| formula | space group | system | method | remark | result |
|---|---|---|---|---|---|
| bare Mo(110) | - | ordered monolayer of the alcohol C18H38O (R-OH → RO* + ½ H2, R = octadecyl), 4.77 molecules per nm², 1 per cell | r2SCAN+rVV10 on rev-vdW-DF2 geometries | this kind of calculation missed its lab check; such changes were mostly too negative | work function change upon coating -2.21 eV |
| Al on Ga's site near the interface of amorphous Al2O3 on amorphous InGa3Zn2O8 | - | 0.3 Å into the amorphous InGa3Zn2O8 from interface 1, at a site bonded to 4 O | HSE06 hybrid DFT | one site in one model | total spin magnetic moment (q = 0) 0.00 Bohr magnetons; length of the shortest bond formed by the Al atom, with O, charge state 0 1.749 angstrom; IAO charge of the Al atom, charge state 0 1.30 e |
| gaseous W(SiHCl2)F5 | - | - | ωB97X-D3(BJ) | - | μ_tot 1.29 D |
| single F-for-O substitution in a low-density model of amorphous InGaZnO4 at 5.53 g/cm³ | - | O site with bonds of 1.86 Å to Ga, 1.94 Å to Zn, and 2.32 and 2.40 Å to In before substitution | HSE06 hybrid DFT | a learned potential made the glass; not checked against measurements; one site in one model | O-vacancy filling reaction energy vs. ½F2 (q_empty = 0, q_filled = +1, EF at CBM, favorable below zero) -4.32 eV; O-vacancy filling reaction energy vs. ½F2 (q_empty = +2, q_filled = +1, EF at CBM, favorable below zero) -4.48 eV |
| hydroxylated m-HfO2(001) (7.6 bridging OH/nm²) after adsorption of 1.9 HF/nm² | - | 1.05 nm² slab cell | HSE06//r2SCAN+rVV10 | - | change in the vacuum level from the unmodified surface, with potentials aligned deep in the slab -0.19 eV |
| Pd2Be | I4/mmm | - | RPBE | not checked against measurements | squared Drude plasma frequency (ħω_p)² along a 48.6 eV²; square of the intraband plasma energy along the c axis 38.4 eV² |
| Ru | #194 | interstitial N-N pair, supercell of 96 sites, d(N–N) = 2.59 Å, 2 host neighbors in common, CN(N–Ru) = 6 each | r2SCAN meta-GGA | - | V_rel(pair) − ΣV_rel(isolated defects) -0.4 Å3; maximum host-atom displacement 0.26 angstrom; net Bader charge of nitrogen -1.08 e; shortest nitrogen-ruthenium distance 2.01 angstrom |
| the reaction cyclo[C(CH2CH3)(O)CHCHCHCH]* → cyclo[C(CH2CH3)(O)CHCCHCH]* + H* on Ir(211) | - | - | optB88-vdW//rev-vdW-DF2 | not checked against measurements | reaction energy with each species adsorbed separately 0.48 eV |
| ferroelectric LiTaO3 | R3c | interstitial Cl | HSE06 hybrid DFT | the guest may have taken a host atom's site | minimum Cl–O interatomic distance in charge state +3 1.59 angstrom; minimum Cl–O interatomic distance in charge state +1 1.67 angstrom |
| the aqueous cleavage of the Si-N bond of SiF3-NHSiH3 (a cluster model of silicon nitride) by water (helped by HF) | - | 3 further explicit waters, etchant at 1 mol/L, associative path | r2SCAN-D4/SMD//B3LYP-D4 | this method missed its lab check | Gibbs energy change ΔG for forming the prereaction complex from the separated reactants at 25 °C 26.9 kJ mol⁻¹; G_rel of the 1st intermediate (adduct, T = 25 °C, referenced to separated reactants) 15.3 kJ mol⁻¹; Gibbs free energy of TS2 (4 H transfers) relative to the separated reactants at 25 °C 10.7 kJ mol⁻¹; second-intermediate free energy referenced to the free reactants (adduct, 25 °C) -13.4 kJ mol⁻¹; relative Gibbs energy of the post-reaction complex (25 °C, separated reactants as zero) -44.3 kJ mol⁻¹ |
| SiH3 adsorbed on the clean NiSi(010) surface, indexed in the Pnma setting with b shortest | - | coverage 0.89 per nm², reacted: split into SiH2 (on Ni and Si) and H (on Si), 1 Si-H bond opened | RPBE | not checked against measurements; the thin slab distorts; the surface is metastable, as it has a lower form; other products may be lower | reaction energy for chemisorption from the gas, with reaction at the surface (negative = exothermic) -2.56 eV |
| gaseous IrFCl2⁻ | - | doublet, anion of: dichlorofluoroiridium | ωB97X-D3(BJ) | - | ω_harm (mode 1 of 6, numbered by increasing wavenumber) 94 cm^-1; ω_harm (mode 2 of 6, numbered by increasing wavenumber) 103 cm^-1; ω_harm (mode 3 of 6, numbered by increasing wavenumber) 183 cm^-1; ω_harm (mode 4 of 6, numbered by increasing wavenumber) 348 cm^-1; ω_harm (mode 5 of 6, numbered by increasing wavenumber) 387 cm^-1; ω_harm (mode 6 of 6, numbered by increasing wavenumber) 558 cm^-1 |
| the reactant complex of the gas-phase reaction Hf(N(CH3)2)3Cp + Si(OH)(NH2)3 → Hf(OSi(NH2)3)(N(CH3)2)2Cp + HN(CH3)2 | - | singlet; second reactant: a molecular model of a silanol on nitride; surface modeled: silicon nitride | ωB97M-V//ωB97X-D3(BJ) | not checked against measurements | relative enthalpy at 298 K (vs. separated reactants) -40.4 kJ mol⁻¹ |
| H-covered Si0.5Ge0.5(001)-2×1 | - | reaction H* + H* → H2(g) (recombinative desorption) at the two atoms of one dimer (Si-H and Si-H), 2.46 nm² cell | rev-vdW-DF2//r2SCAN+rVV10 | r2SCAN+rVV10 missed its lab check on barriers; one random arrangement of the alloy | activation energy Ea 2.47 eV; activation energy of the reverse reaction starting from the adsorbed products 0.66 eV |
| aqueous cleavage of the Ge-Ge bond of Ge(GeH3)(OH)2-GeH3 (a cluster model of germanium) by HF with H3O⁺ | - | associative mechanism, 3 additional explicit waters, preformed etchant complex at 1 mol/L | ωB97M-V/SMD//B3LYP-D4 | this method missed its lab check; ωB97M-V's barriers for Ge and SiGe are far above those from measured etch rates | Gibbs energy of activation at 25 °C taken as the largest increase from the reactants or any preceding minimum on or off the reaction path 144.9 kJ mol⁻¹; decadic logarithm of the Eyring–Polanyi rate per bond in s⁻¹ at 25 °C with the pre-formed etchant complex at 1 mol dm⁻³ -12.6 |
| β-Ga2O3 | - | diffusion of the Hf_Ga-V_Ga complex, path: the lowest for long-range travel along one line, charge -2 | r2SCAN meta-GGA | depends on the cell's size; not checked against measurements | diffusion barrier at -1.5% volume change under isotropic (hydrostatic) strain 2.493 eV; diffusion barrier at +1.5% volume change under isotropic (hydrostatic) strain 2.445 eV; activation energy for migration under -2% biaxial strain in the (001) plane 2.174 eV; activation energy for migration under +2% biaxial strain in the (001) plane 2.677 eV; migration energy at -1% strain under uniaxial stress along [100] 2.365 eV; migration energy at +1% strain under uniaxial stress along [100] 2.577 eV |
| F2 adsorbed on a free monolayer of MoS2, with one top S in 16 missing | - | coverage 0.72 per nm², reacted: split into 2 × F (on Mo), 1 F-F bond opened | r2SCAN+rVV10 | - | closest bonding distance of adsorbate F to surface Mo 2.01 angstrom |
| zirconium nitride ZrN | #225 | W diffusing by the vacancy mechanism, Zr-site substitutional–vacancy pair, vacancy also on the Zr site | optB86b-vdW on r2SCAN geometries | the same calculation in r2SCAN missed its lab check | extrinsic diffusion activation energy (fixed vacancy concentration) 3.79 eV |
| O3 adsorbed on GaN(0001), with NH2 on three in four of the top Ga atoms and NH3 on the rest | - | coverage 0.95 per nm², reacted: split into O (on N) and O2 (unbound), 1 O-O bond opened | r2SCAN+rVV10 | not checked against measurements; the slab has an unscreened polarization field; other products may be lower | reaction energy for chemisorption from the gas, with reaction at the surface (negative = exothermic) -1.99 eV |
| amorphous In-Ga-Zn oxide (In:Ga:Zn = 1:3:2) | - | Zn atom (neighbours O at 1.95, 1.97, 1.99 and 2.16 Å; H at 1.75 Å; nearest metal Ga at 2.85 Å; 1.75 Å from the defect) at interstitial H (charge 0; as H on metal; nearest metals Zn at 1.7 Å, Ga at 2.8 Å, Ga at 2.8 Å, Zn at 3.0 Å and Zn at 3.1 Å) | LAK on r2SCAN geometries | a learned potential made the glass; the structure isn't a minimum in HSE06; this form is never the stable one in HSE06 | s-channel spin population in the atom's projector augmented-wave sphere -0.011 electrons; p-orbital spin population in the atom's PAW sphere 0.014 electrons; spin-up minus spin-down d occupation in the atom's PAW sphere 0.081 electrons |
| gaseous Cu(acac)2 | - | name: bis(acetylacetonato)copper | ωB97X-D3(BJ) | - | Cu–O interatomic distance (central atom to ligand) 1.924 angstrom; minimum bond angle θ(O–Cu–O) 87 deg; largest O–Cu–O bond angle 180 deg |
| AlH3(N(CH3)3) adsorbed on Al/Sc-terminated Al3Sc(111) precovered with 16.4 Al per nm² | - | slab cell with a surface area of 1.16 nm² | rev-vdW-DF2 | this method missed its lab check on clean surfaces; the surface itself rearranges; an adsorbed state may be short-lived; it may split as it lands | weakening of adsorption relative to the clean surface (positive if weaker) 0.25 eV |
| 0.463 at.% Al-substituted Ge (Fd-3m, impurity density 2.0×10²⁰ cm⁻³) | - | periodically doped with neutral impurities, r2SCAN cell parameters from before doping, excluding SOC, CB edge read at the L point | TASK on r2SCAN geometries | not checked against measurements | band velocity at the Fermi surface normalized to the undoped band's (corrected for the dopant array's band folding) 0.99; unfolded spectral weight at the Fermi level 98 %; contribution of aluminum orbitals to the band on the Fermi surface (FS) 0.5 %; wavefunction weight of the undoped band on the replaced atom at kF 0.5 % |
| bismuth rhenium oxide BiReO4 | #63 | r2SCAN-optimized geometry with lattice parameters a < c < b | r2SCAN with spin–orbit coupling + Boltzmann transport with a constant relaxation time | the same calculation in r2SCAN missed its lab check on Hall coefficients for a constant mean free path; the mean Hall coefficient's sign depends on the scattering that is assumed; so anisotropic that a polycrystal's value can lie far from the mean; numerically unsure, as it hardly conducts in one direction | low-field Hall coefficient R0 for H ∥ a at T = 295 K 6.23 ×10⁻¹⁰ m³/C; ordinary RH (B ∥ b, B → 0, 295 K) 0.227 ×10⁻¹⁰ m³/C; ordinary Hall coefficient R0 in the low-field limit (T = 295 K, H ∥ c, negative for electrons) -2.34 ×10⁻¹⁰ m³/C; 295 K ordinary Hall coeff. (low field, avg. over directions, − for electrons, + for holes) 1.37 ×10⁻¹⁰ m³/C |
| hafnium zirconium oxide HfZrO4 | #7 | Cu-on-Hf substitution (Cu_Hf), polar orthorhombic phase, alternating Hf/Zr (001) layers, charge state +2, S = 3/2, approximately C1 symmetry | DD-PBE0 on HSE06 geometries | a lower, rearranged state exists | total net spin on copper atoms 0.00 electrons; total net spin on hafnium atoms -0.04 electrons; total net spin on oxygen atoms 3.09 electrons; total net spin on zirconium atoms -0.05 electrons |
| gas-phase reaction PH2(CF3) → PH2 + CF3 | - | - | a collision-limit estimate on ωB97M-V//PBE0-D3(BJ) | not checked against measurements | upper bound on log10(k∞/s⁻¹) at 200 °C -15.9; upper bound on log10(k∞/s⁻¹) at 300 °C -9.9; upper bound on log10(k∞/s⁻¹) at 400 °C -5.8 |
| clean Cu(111) | - | reaction [C2H5O]* + Hf(MeCp)2Me(OMe) → Me* + [C2H5O]Hf(MeCp)2(OMe) (Hf(MeCp)2Me(OMe) = methoxo(methyl)bis(methylcyclopentadienyl)hafnium) at a full inhibitor layer of ethanol (bound by EtOH → C2H5O* + ½ H2; 4.7 per nm²), in-plane cell area 1.48 nm² | r2SCAN+rVV10 | not checked against measurements | reaction energy before product desorption, relative to the separated reactants -1.20 eV |
| splitting of surface-bound Al(N(CH3)2)2(Me-amd) into the adsorbates Al(N(CH3)2)2 and Me-amd on NiAl(110) terminated by a mixed Al–Ni layer | - | Me-amd: N,N'-dimethylacetamidinate | harmonic transition-state theory on optB88-vdW//rev-vdW-DF2 | the same calculation in rev-vdW-DF2 missed its lab check on barriers; the saddle is mainly another motion than the bond's breaking | log10 kf(200 °C) in s⁻¹ 7.8; log10 kf(300 °C) in s⁻¹ 8.9; log10 kf(400 °C) in s⁻¹ 9.7; log10(k_rev/s⁻¹) at 300 °C, per site at unit coverages 7.6; log10 of the reactive sticking probability at 300 °C 0.0 |
| unpassivated silicon (100) in the p(2×2) tilted-dimer structure | - | O atom (bonded to C, and to Si of the surface) of intact adsorbed acetone, adsorbate coverage of 0.85 per nm² | HSE06 ΔSCF on r2SCAN+rVV10 geometries | - | oxygen 1s ionisation energy referred to the adsorbate-free surface's vacuum level after calibration against a single measured line 535.85 eV |
| w-Zn0.67Mg0.33O:Be with Be at 16.7% of cation sites | - | zero external stress, random alloy modelled by one Zn24Mg16Be8O48 SQS | r2SCAN meta-GGA | not checked against measurements | thickness-mode electromechanical coupling coefficient kt² 10.4 % |
| gas-phase dissociative ionization e⁻ + SeMeBr → SeBr⁺ + CH3 + 2 e⁻ | - | - | ωB97M-V//ωB97X-D3(BJ) | not checked against measurements | thermochemical reaction threshold ΔE(0 K) 11.67 eV |
| cubic InP | #216 | Ga-on-P substitution (Ga_P), total magnetic moment 2 μB for q = 0 and 1 μB for q = -1 | r2SCAN + one-dimensional multiphonon theory with HSE06 coupling | the spin is unsure; from an extrapolated curve; other routes probably dominate; such values missed their lab check badly, and real capture can be far faster | hole capture cross section by direct multiphonon emission at 300 K for the defect in charge state -1 2.5e-16 cm² |